DFT results

| crystal | symmetry | functional | result |
|---|---|---|---|
| YBi2NiO6 (yttrium bismuth nickel oxide) | R3 | r²SCAN+U | ΔE to next VB (same spin) 0.15 eV |
| Y6AgSi2S14 | P1 | r2SCAN | ΔE to next VB (same spin) 0.01 eV |
| HfV2O6 (hafnium vanadium oxide) | Cm | r²SCAN+U | ΔE to next VB (same spin) 0.34 eV |
| Y3OsO7 (yttrium osmium oxide) | C222_1 | r2SCAN | ΔE to next VB (same spin) 0.08 eV |
| K2CmF6 | Immm | r2SCAN | ΔE to next VB (same spin) 0.20 eV; absolute VBM↑–VBM↓ separation 0.87 eV |
| Ba1 Co1 O6 Se2 | C2/c | r²SCAN+U | ΔE to next VB (same spin) 0.00 eV |
| C28H24CoN18 | P-1 | r²SCAN+rVV10 | ΔE to next VB (same spin) 0.01 eV; absolute VBM↑–VBM↓ separation 0.45 eV |
| Na3PtO4 | P2/c | r2SCAN | ΔE to next VB (same spin) 0.11 eV |
| BaY2NiO5 (barium yttrium nickel oxide) | Immm | r²SCAN+U | ΔE to next VB (same spin) 0.35 eV |
| brownmillerite-type Sr2Fe2O5 | Ima2 | r²SCAN+U | ΔE to next VB (same spin) 0.00 eV |
| Bi1 Cl1 Mn1 Se2 | C2/m | r²SCAN+rVV10 | ΔE to next VB (same spin) 0.16 eV |
| Rb3Mn2Br5Cl2 | I4/mmm | r²SCAN+U+rVV10 | ΔE to next VB (same spin) 0.00 eV |
| MgMnAu2O6 | C2/c | r²SCAN+U | ΔE to next VB (same spin) 0.00 eV |
| La4FeGa3O12 (lanthanum iron gallium oxide) | P-1 | r²SCAN+U | ΔE to next VB (same spin) 0.00 eV |
| CsPtS2 (cesium platinum sulfide) | Cmcm | r²SCAN+rVV10 | ΔE to next VB (same spin) 0.01 eV |
| OsHCl6 | P-1 | r²SCAN+rVV10 | ΔE to next VB (same spin) 0.19 eV |
| MgMo2O4 (magnesium molybdenum oxide) | Fd-3m | r²SCAN+U | ΔE to next VB (same spin) 0.10 eV |
| InUCl6 (indium uranium chloride) | R-3 | r²SCAN+U | ΔE to next VB (same spin) 0.00 eV |
| Ag3HfF9 | Cc | r2SCAN | ΔE to next VB (same spin) 0.03 eV |
| RbFe2Te3 (rubidium iron telluride) | Cmcm | r²SCAN+rVV10 | ΔE to next VB (same spin) 0.00 eV |
| glaserite-type Na3Fe(PO4)2 | - | r²SCAN+U | ΔE to next VB (same spin) 0.00 eV |
| AcMn2PaO8 | I-4 | r²SCAN+U | ΔE to next VB (same spin) 0.06 eV |
| Ba3MnTi2O9 (barium manganese titanium oxide) | P-3m1 | r²SCAN+U | ΔE to next VB (same spin) 0.00 eV |
| B1 Fe1 H1 K1 O9 P2 | P-1 | r²SCAN+U | ΔE to next VB (same spin) 0.01 eV |